Computed values

[PBEsol] TiSi2 (Fddd), randomly placed Sn atoms on Si sites, 6.2 per 100 lattice sites, or 9% of the Si sites: typical Sn–Sn nearest-neighbor distance = 3.18 Å, typical interatomic distance from tin to the closest titanium atom = 2.65 Å, typical interatomic distance from tin to the closest silicon atom = 2.68 Å, typical Ti–Ti nearest-neighbor distance = 3.15 Å, typical interatomic distance from titanium to the closest silicon atom = 2.53 Å, typical Si–Si nearest-neighbor distance = 2.52 Å